Calculated properties

At the r²SCAN level, rocksalt hafnium nitride shows a dν/dP of the highest-wavenumber mode of 3.5 cm-1/GPa, a γ_i of the highest-frequency mode of 1.97, a lowest mode Grüneisen parameter γ_i, excluding modes below 50 cm-1 of 1.97 and a B of 282 GPa. In experiments on it, the bulk modulus is 306 GPa (rock salt, from single-crystal elastic constants).
According to HSE06 + SOC, n-type conduction in NaCuSe (space group P4/nmm) has a thermopower S with 1e+18 carriers/cm³ at 600 K of -342 μV/K, a thermopower S with 1e+19 carriers/cm³ at 600 K of -160 μV/K and a thermopower S with 1e+20 carriers/cm³ at 600 K of -50 μV/K.
According to r²SCAN, Hg2PdF8 (space group C2/m) has a volume of 13.8 Å^3/atom.
At the r²SCAN level, SrNiC2 (space group Amm2) (temp. 600 K) shows a median mean free path of heat-carrying phonons of 20 nm, a median group velocity of heat-carrying phonons of 3.2 km s⁻¹ and a median lifetime of heat-carrying phonons of 6.4 ps.
At the r2SCAN+U + SOC level, mobile holes (h⁺) in cesium hexafluoronickelate(IV) (Cs2NiF6) (space group Fm-3m) (remark: The holes are so heavy that they may hop rather than move in bands, which the calculation assumes) shows a thermopower S with 1e+18 carriers/cm³ at 600 K of 876 μV/K, a thermopower S with 1e+19 carriers/cm³ at 600 K of 678 μV/K, a thermopower S with 1e+20 carriers/cm³ at 600 K of 480 μV/K and a thermopower S with 1e+21 carriers/cm³ at 600 K of 285 μV/K.
At the HSE06 + SOC level, electrons in CaNbO4 (space group P-1) shows a thermopower S with 1e+18 carriers/cm³ at 600 K of -754 μV/K, a thermopower S with 1e+19 carriers/cm³ at 600 K of -556 μV/K, a thermopower S with 1e+20 carriers/cm³ at 600 K of -358 μV/K and a thermopower S with 1e+21 carriers/cm³ at 600 K of -166 μV/K.
At the r2SCAN + SOC level, n-type conduction in β-lithium aluminide (remark: The undoped crystal's own electrons and holes change the coefficient by 10 μV/K or more up to 10²¹ per cm³ at 300 K, up to 10²¹ at 600 K and up to 10²¹ at 900 K, and the second set's often at heavier doping and lower temperature too. Those values hang on the overlap, and on giving electrons and holes the same relaxation time. r2SCAN can close a real gap. HSE06 gives these bands no gap) shows a thermopower S with 1e+18 carriers/cm³ at 900 K of -27 μV/K, a thermopower S with 1e+19 carriers/cm³ at 900 K of -27 μV/K, a thermopower S with 1e+20 carriers/cm³ at 900 K of -31 μV/K and a thermopower S with 1e+21 carriers/cm³ at 900 K of -56 μV/K.
At the r2SCAN+U and HSE06 level, Ba2CrTaO6 (space group Fm-3m) shows a frequency of the strongest IR mode of 278 cm⁻¹, a band strength A of the most intense IR absorption of 5638 km/mol, an IR intensity summed over all modes of 12609 km/mol and a highest polar LO phonon frequency of 701 cm⁻¹.
According to r2SCAN+rVV10, InSbS (space group Cm) (at 600 K) has a cubic anharmonic force as a percentage of the harmonic force at classical thermal displacements of 26, a percent of heat-carrying phonon scattering due to four-phonon processes of 19 and a coherence contribution to lattice thermal conductivity in percent of 4.
At the r²SCAN level, TbRu2CP (space group Cmcm) shows a plasma frequency along the a axis of 2.9 eV, an ω_p (E ∥ b) of 2.6 eV and a plasma energy along the c axis of 4.1 eV.
At the r2SCAN+U and HSE06 level, cobalt hydroxybromide (Co2(OH)3Br) (space group C2/m) shows a highest polar LO phonon frequency of 3718 cm⁻¹.
According to r²SCAN, AgAlGe2O6 (space group C2/c) has a vibrational free energy at 50 K of 74 meV atom⁻¹, a vibrational free energy at 100 K of 71 meV atom⁻¹, a vibrational free energy at 200 K of 60 meV atom⁻¹, a vibrational free energy at 298 K of 41 meV atom⁻¹, a vibrational free energy at 600 K of -50 meV atom⁻¹ and a vibrational free energy at 1000 K of -225 meV atom⁻¹.
According to r²SCAN, pyrite-type cadmium peroxide has an upper limit of the phonon spectrum of 874 cm⁻¹, an average phonon frequency ⟨ω⟩ of 312 cm⁻¹, a θ_D (from mean phonon frequency) of 598 K, a largest gap in the phonon spectrum of 466 cm⁻¹, a zero-point energy of 58.0 meV atom⁻¹ and a mass-specific isochoric heat capacity at 298 K of 0.419 J/g·K.
At the r²SCAN level, CuAuS (space group Cmcm) shows an averaged LO-phonon energy E_LO of 15 meV.
According to HSE06 + SOC, mobile holes (h⁺) in AgBS2 (space group I-42d) has a thermopower S with 1e+18 carriers/cm³ at 300 K of 659 μV/K, a thermopower S with 1e+19 carriers/cm³ at 300 K of 462 μV/K, a thermopower S with 1e+20 carriers/cm³ at 300 K of 270 μV/K and a thermopower S with 1e+21 carriers/cm³ at 300 K of 109 μV/K.
At the r2SCAN+rVV10 level, zirconium diselenide (ZrSe2) (space group R-3m) shows a vibrational free energy at 50 K of 27 meV atom⁻¹, a vibrational free energy at 100 K of 22 meV atom⁻¹, a vibrational free energy at 200 K of 0.0 meV atom⁻¹, a vibrational free energy at 298 K of -33 meV atom⁻¹, a vibrational free energy at 600 K of -177 meV atom⁻¹ and a vibrational free energy at 1000 K of -428 meV atom⁻¹.